interstitial C near the interface of SiO2 on 4H-SiC(11-20) (6.4 Å into the 4H-SiC from interface 1, bonded to 1 C + 2 Si at charge +2, bonded to 1 C + 3 Si at charge -2) was studied in HSE06 (remark: one site in one model; this method missed its lab check), where its +2/+1 trap level above the valence band edge of 4H-SiC equals 0.89 eV, its EC − ε(+2/+1) of 4H-SiC equals 2.24 eV, its thermodynamic charge-state transition energy (+2/+1) measured from the valence band top of amorphous SiO2 equals 3.27 eV, its EC − Et (+2/+1, a-SiO2) equals 4.20 eV, its +1/0 trap level above the valence band edge of 4H-SiC equals 1.61 eV and its EC − ε(+1/0) of 4H-SiC equals 1.53 eV.

the H interstitial near the Al2O3/4H-SiC(0001) interface (2.5 Å into the 4H-SiC from interface 1, the Si face, (0001), of 4H-SiC against Al2O3, bonded to 1 C + 1 Si at charge +1, bonded to 3 Si at charge -1) was studied in r2SCAN (remark: one site in one model; its depth differs with its charge; the same calculation in HSE06 missed its lab check), where its +1/-1 trap level above the valence band edge of 4H-SiC equals 1.61 eV.